hcp Tl (at p = 1.5 GPa) was studied in r2SCAN, where its near-Fermi-level density of states (DOS, window half-width ≈ 0.2 eV) equals 0.412 states/eV per atom and its mean Fermi speed equals 11.54 10⁵ m/s. Within rev-vdW-DF2, Co$_4$Al$_3$Fe [No. 123] (+3% (100) biaxial strain) (remark: doubtful) is found to have a near-Fermi-level density of states (DOS, window half-width ≈ 0.2 eV) of 0.355 states/eV per atom and a spin polarization ratio near the Fermi energy of 36.49 %. CoNiSi$_2$ [No. 25] (shear strain of +4.5% between the [001] and [010] directions) was studied in LDA, where its near-Fermi-level density of states (DOS, window half-width ≈ 0.2 eV) equals 0.489 states/eV per atom, its mean Fermi speed equals 3.186 10⁵ m/s, its largest local magnetic moment (spin contribution) equals 0.000 Bohr magnetons, its E$_{strain}$ equals 10.86 meV per atom and its τ$_{shear}$ equals 7.109 GPa. A sheet of Zr2MoTiSe8 was studied in PBEsol (remark: doubtful), where its near-Fermi-level density of states (DOS, window half-width ≈ 0.2 eV) equals 0.477 states/eV per atom. Si$_2$CGe [No. 25] (shear strain of +4.5% between the [100] and [001] directions) was studied in PBEsol, where its near-Fermi-level density of states (DOS, window half-width ≈ 0.2 eV) equals 0.150 states/eV per atom, its mean Fermi speed equals 4.766 10⁵ m/s, its E$_{strain}$ equals 8.405 meV per atom and its τ$_{shear}$ equals 3.824 GPa. Within PBE, SnSi4Ge5 [R3m] (+0.8% uniaxial strain along [0001]) is found to have a near-Fermi-level density of states (DOS, window half-width ≈ 0.2 eV) of 0.071 states/eV per atom. Within PBEsol, WHf$_3$Si$_4$ [No. 25] (same cell size and shape as WTi$_3$Si$_4$) is found to have a near-Fermi-level density of states (DOS, window half-width ≈ 0.2 eV) of 0.417 states/eV per atom. WSi$_2$ [No. 225] was studied in WC, where its near-Fermi-level density of states (DOS, window half-width ≈ 0.2 eV) equals 0.773 states/eV per atom and its ΔE relative to P6222 equals 824.3 meV per atom. Within SCAN, Pd$_6$GeSi$_2$ [No. 174] ([0001] axis strained uniaxially by +2%) (remark: doubtful: the k-mesh, or the interpolation on it, may be too coarse) is found to have a near-Fermi-level density of states (DOS, window half-width ≈ 0.2 eV) of 0.200 states/eV per atom. Within PBEsol, a sheet of VSnSe4 (-1% uniaxial strain in its plane, at right angles to a shortest lattice vector) is found to have a near-Fermi-level density of states (DOS, window half-width ≈ 0.2 eV) of 0.452 states/eV per atom, an E$_{strain}$ of 0.834 meV per atom and a σ$_{2D}$ (uniaxial, tensile positive) of -0.659 N/m. Within r2SCAN, ZrMoN$_2$ [No. 164] (+1.5% (0001) biaxial strain) (remark: doubtful) is found to have a near-Fermi-level density of states (DOS, window half-width ≈ 0.2 eV) of 0.332 states/eV per atom. Within PBE, A15 Nb$_3$Sb ([001] axis strained uniaxially by -1.6%) (remark: doubtful) is found to have a near-Fermi-level density of states (DOS, window half-width ≈ 0.2 eV) of 0.487 states/eV per atom. Ta$_2$TiVC$_4$ [No. 10] was studied in PBEsol, where its near-Fermi-level density of states (DOS, window half-width ≈ 0.2 eV) equals 0.398 states/eV per atom. RuNiCuAl [No. 99] ([001] axis strained uniaxially by +1%) was studied in PBEsol, where its near-Fermi-level density of states (DOS, window half-width ≈ 0.2 eV) equals 0.977 states/eV per atom, its mean Fermi speed equals 2.617 10⁵ m/s and its E$_{strain}$ equals 0.378 meV per atom. Sr2WReO6 [Fm-3m] was studied in SCAN, where its near-Fermi-level density of states (DOS, window half-width ≈ 0.2 eV) equals 0.308 states/eV per atom. ordered Zr$_{0.25}$Ti$_{0.75}$N [No. 166] (+3% (0001) biaxial strain) was studied in PBE, where its near-Fermi-level density of states (DOS, window half-width ≈ 0.2 eV) equals 0.434 states/eV per atom, its E$_{strain}$ equals 26.22 meV per atom and its average of the two in-plane principal stresses (tension taken as positive) equals 13.33 GPa.